First-principles data

- Rb2FeAuCl6 [I4/mmm]: r²SCAN+rVV10 net spin moment 0.00 μB/atom
- PdBaS$_{2}$ [Cmcm, orthorhombic]: optB86b-vdW E$_{form}$ -1.32 eV/atom